DFT results

formula & symmetry & case & functional & remark & result \\
\hline
InGaZnO4 & P2/m & P on O's site, with its cations ordered, in its lowest form at each charge & DFT-r2SCAN & not checked against measurements & defect relaxation volume in charge state -1 at EF = E_VBM 16.3 Å3; relaxation volume in charge state -1 with the Fermi level at the conduction band minimum 13.2 Å3; formation energy shift per percent of tensile biaxial (001) strain, q = -1, at EF = EV -165 meV/%; dE^f/dε under [100] uniaxial tension, charge state -1, EF = EV -48 meV/% \\
β-Ga2O3 & C2/m & C on O's site next to Cl on O's site, in its lowest form at each charge & DFT-r2SCAN & not checked against measurements & defect relaxation volume in charge state +1 at EF = E_VBM 15.7 Å3; relaxation volume in charge state +1 with the Fermi level at the conduction band minimum 22.9 Å3; formation energy shift per percent of tensile biaxial (001) strain, q = +1, at EF = EV -364 meV/%; dE^f/dε under [100] uniaxial tension, charge state +1, EF = EV -108 meV/% \\
monoclinic ZrO2 & - & interstitial Pd, in the lowest-lying minimum on its diffusion path & DFT-r2SCAN & not checked against measurements & Ω_rel at q = 0 9.9 Å3 \\
4H-SiC & - & interstitial Cu, in the lowest-lying minimum on its diffusion path & DFT-PBEsol & a rival form or path lies close; not checked against measurements & defect relaxation volume in charge state +1 at EF = E_VBM 10.2 Å3; relaxation volume in charge state +1 with the Fermi level at the conduction band minimum 10.4 Å3 \\
θ-TaN & - & Li atom occupying a Ta lattice site & DFT-r2SCAN & not checked against measurements & relaxation volume -2.1 Å3; local moment of the impurity atom 0.1 Bohr magnetons; total magnetization change on defect formation 2.6 Bohr magnetons; biaxial strain coefficient of the formation energy, (001) plane, tensile strain positive -27 meV/%; strain derivative of the defect formation energy under uniaxial tension along [100] -9 meV/% \\
zinc-blende Si0.5Ge0.5 & - & interstitial Hf, ordered alloy, lowest-energy configuration along the migration path & DFT-HSE06 & not checked against measurements & defect relaxation volume in charge state +1 at EF = E_VBM 16.7 Å3; relaxation volume in charge state +1 with the Fermi level at the conduction band minimum 13.9 Å3 \\
monoclinic HfO2 & P21/c & F on O's site next to a vacancy of O, in the lowest form on its migration path & DFT-PBEsol & the pair may not be bound; a rival form or path lies close; not checked against measurements & defect relaxation volume in charge state +3 at EF = E_VBM -1.9 Å3; relaxation volume in charge state +3 with the Fermi level at the conduction band minimum 2.5 Å3 \\
zircon-type HfSiO4 & - & interstitial Cu, in the lowest-lying minimum on its diffusion path & DFT-HSE06 & not checked against measurements & defect relaxation volume in charge state +2 at EF = E_VBM 8.4 Å3; relaxation volume in charge state +2 with the Fermi level at the conduction band minimum 16.2 Å3 \\
NiAl & Pm-3m & Ni self-interstitial & DFT-r2SCAN & a host atom left its site as it relaxed & ΔV_rel, 216-site supercell 20.1 Å3; shortest defect–Ni distance 2.07 angstrom; Bader charge of the Ni defect atom -1.79 e \\
L12 Al3Sc & Pm-3m & Be on Sc's site & RPBE & not checked against measurements & relaxation volume -4.5 Å3; minimum dE_f/dε over defect orientations for biaxial tensile strain in the (001) plane 31 meV/%; max. slope of formation energy vs. (001) in-plane biaxial tensile strain across orientational variants of the defect 47 meV/%; strain sensitivity of the defect formation energy under [100] uniaxial tensile stress, signed minimum over orientations 6 meV/%; rate of change of the formation energy with uniaxial-stress tensile strain along [100], highest value over orientations 19 meV/% \\
Ta & Im-3m & interstitial F, in the lowest form on its migration path & RPBE & the same calculation in PBEsol missed its lab check & relaxation volume 11.0 Å3 \\
wurtzite AlN & P63mc & B on Al's site next to Mg on Al's site, in its lowest form at each charge & DFT-HSE06 & not checked against measurements & defect relaxation volume in charge state -1 at EF = E_VBM -5.3 Å3; relaxation volume in charge state -1 with the Fermi level at the conduction band minimum -12.3 Å3; formation energy shift per percent of tensile biaxial (001) strain, q = -1, at EF = EV -19 meV/%; dE_f/dε for uniaxial stress ∥ [100] (ε > 0 in tension, q = -1, EF = E_VBM, min. over orientations) -21 meV/%; upper limit over orientations of the formation energy vs. tensile strain slope, uniaxial stress along [100], charge -1, Fermi energy at the valence band edge 4 meV/% \\
alpha-Al & - & interstitial B, in the lowest-lying minimum on its diffusion path & DFT-PBEsol & this method missed its lab check & relaxation volume 10.3 Å3 \\
Al3Ir & P63/mmc & interstitial Ir & DFT-r2SCAN & the lattice has imaginary phonons in one or more functionals; a host atom left its site as it relaxed; may depend on the cell's size & ΔV_rel, 192-site supercell 8.0 Å3; shortest defect–Al distance 2.43 angstrom \\
cubic Au (gold) & Fm$\bar{3}$m, cubic & Au-site Te at the (111) ISF & r²SCAN (VASP) & - & defect relaxation volume away from the fault, in the bulk-like region 9.4 Å3 \\
Si-I & - & complex of a substitutional In impurity and a substitutional As impurity, lowest-energy configuration for each charge state & DFT-HSE06 & - & Ω_rel at q = 0 13.6 Å3; biaxial strain coefficient of the formation energy, (001) plane, tensile strain positive, charge state q = 0 -105 meV/%; strain derivative of the defect formation energy for uniaxial stress along [110] (tensile strain positive), charge state 0, minimum over defect orientations -51 meV/%; strain sensitivity of the defect formation energy under [110] uniaxial tensile stress, signed maximum over orientations (q = 0) -47 meV/% \\
diamond-cubic Ge & Fd-3m & complex of interstitial H and interstitial H, lowest-energy configuration for each charge state & DFT-r2SCAN & - & Ω_rel at q = 0 6.6 Å3; (dE_f/dε_∥)_min over orientations, (001) biaxial strain, tension positive, q = 0 -41 meV/%; (dE_f/dε_∥)_max over orientations, (001) biaxial strain, tension positive, q = 0 -37 meV/%; strain derivative of the defect formation energy for uniaxial stress along [110] (tensile strain positive), charge state 0, minimum over defect orientations -20 meV/%; strain sensitivity of the defect formation energy under [110] uniaxial tensile stress, signed maximum over orientations (q = 0) -18 meV/% \\
alpha-W & - & substitutional Rh impurity & DFT-PBEsol & a doubtful electronic state; this method missed its lab check & relaxation volume -1.6 Å3; biaxial strain coefficient of the formation energy, (110) plane, tensile strain positive 38 meV/%; strain derivative of the defect formation energy under uniaxial tension along [100] 14 meV/% \\
ordered Hf0.5Zr0.5O2 & Pc & interstitial C, ordered alloy, lowest-energy configuration along the migration path & DFT-r2SCAN & a rival form or path lies close; an unsure charge correction; not checked against measurements & defect relaxation volume in charge state +4 at EF = E_VBM 13.9 Å3; relaxation volume in charge state +4 with the Fermi level at the conduction band minimum 22.2 Å3 \\
zinc-blende GaAs & - & As self-interstitial, lowest-energy configuration for each charge state & DD-r²SCAN & - & Ω_rel at q = 0 27.0 Å3; (dE_f/dε_∥)_min over orientations, (001) biaxial strain, tension positive, q = 0 -155 meV/%; (dE_f/dε_∥)_max over orientations, (001) biaxial strain, tension positive, q = 0 -123 meV/%; strain derivative of the defect formation energy for uniaxial stress along [110] (tensile strain positive), charge state 0, minimum over defect orientations -117 meV/%; strain sensitivity of the defect formation energy under [110] uniaxial tensile stress, signed maximum over orientations (q = 0) -4 meV/% \\
wurtzite ZnO & P63mc & complex of a Zn vacancy defect and a Na atom occupying a Zn lattice site, in the lowest-lying minimum on its diffusion path & DFT-PBEsol & the pair may not be bound; a rival form or path lies close; not checked against measurements & defect relaxation volume in charge state -3 at EF = E_VBM 6.3 Å3; relaxation volume in charge state -3 with the Fermi level at the conduction band minimum 1.5 Å3 \\
hexagonal close-packed Ru & - & substitutional Y impurity & RPBE & the same calculation in PBEsol missed its lab check & relaxation volume 10.4 Å3; biaxial strain coefficient of the formation energy, (001) plane, tensile strain positive -223 meV/%; strain derivative of the defect formation energy under uniaxial tension along [100] -83 meV/% \\
LaSi2 & I41/amd & Si vacancy & DFT-r2SCAN & - & ΔV_rel, 216-site supercell -5.5 Å3; distance from the vacancy to the nearest Si atom 2.27 angstrom \\
Ta2AlC & P63/mmc & H trapped at a vacancy of C, H next to 6 Ta & DFT-r2SCAN & rough, from a coarse k-mesh & relaxation volume -3.7 Å3 \\
C & Fd-3m & interstitial Zn, in the lowest form on its migration path & DFT-PBEsol & the same calculation in r2SCAN missed its lab check & defect relaxation volume in charge state +2 at EF = E_VBM 16.0 Å3; relaxation volume in charge state +2 with the Fermi level at the conduction band minimum 17.6 Å3 \\
alpha-Al2O3 & - & complex of an O vacancy defect and a Cl atom occupying an O lattice site, in the lowest-lying minimum on its diffusion path & DFT-PBEsol & a rival form or path lies close; not checked against measurements & defect relaxation volume in charge state +1 at EF = E_VBM 9.4 Å3; relaxation volume in charge state +1 with the Fermi level at the conduction band minimum 17.6 Å3 \\
α-quartz SiO2 & P3221 & interstitial S, in the lowest-lying minimum on its diffusion path & DFT-PBEsol & a rival form or path lies close; not checked against measurements & defect relaxation volume in charge state -2 at EF = E_VBM 31.6 Å3; relaxation volume in charge state -2 with the Fermi level at the conduction band minimum 6.6 Å3 \\
bixbyite In2O3 & - & interstitial Ca, in the lowest-lying minimum on its diffusion path & DFT-HSE06 & not checked against measurements & defect relaxation volume in charge state +2 at EF = E_VBM 15.9 Å3; relaxation volume in charge state +2 with the Fermi level at the conduction band minimum 27.8 Å3 \\
wurtzite GaN & - & complex of a F atom occupying a N lattice site and a F atom occupying a N lattice site, lowest-energy configuration for each charge state & DD-r²SCAN & not checked against measurements & Ω_rel at q = 0 8.8 Å3; biaxial strain coefficient of the formation energy, (001) plane, tensile strain positive, charge state q = 0 -217 meV/%; strain derivative of the defect formation energy for uniaxial stress along [100] (tensile strain positive), charge state 0, minimum over defect orientations -132 meV/%; strain sensitivity of the defect formation energy under [100] uniaxial tensile stress, signed maximum over orientations (q = 0) -7 meV/% \\
Rh & Fm-3m & interstitial P & DFT-r2SCAN & - & ΔV_rel, 216-site supercell 19.6 Å3; shortest defect–Rh distance 2.15 angstrom; Bader charge of the P defect atom 0.56 e \\
β-Si3N4 & P63/m & complex of interstitial H and a B atom occupying a Si lattice site, lowest-energy configuration for each charge state & DFT-r2SCAN & not checked against measurements & Ω_rel at q = 0 -1.4 Å3; biaxial strain coefficient of the formation energy, (001) plane, tensile strain positive, charge state q = 0 -69 meV/%; strain derivative of the defect formation energy for uniaxial stress along [100] (tensile strain positive), charge state 0, minimum over defect orientations -62 meV/%; strain sensitivity of the defect formation energy under [100] uniaxial tensile stress, signed maximum over orientations (q = 0) 46 meV/% \\
B1 MgO & - & complex of an O vacancy defect and a B atom occupying a Mg lattice site, lowest-energy configuration for each charge state & DD-r²SCAN & not checked against measurements & defect relaxation volume in charge state +3 at EF = E_VBM 9.4 Å3; relaxation volume in charge state +3 with the Fermi level at the conduction band minimum 40.5 Å3; lower bound over defect orientations of the formation energy change per unit tensile biaxial strain in the (001) plane, charge +3, Fermi level at VBM -215 meV/%; maximum dE_f/dε over defect orientations for biaxial tensile strain in the (001) plane, q = +3, EF at the VBM -116 meV/%; dE_f/dε for uniaxial stress ∥ [110] (ε > 0 in tension, q = +3, EF = E_VBM, min. over orientations) -123 meV/%; upper limit over orientations of the formation energy vs. tensile strain slope, uniaxial stress along [110], charge +3, Fermi energy at the valence band edge -33 meV/% \\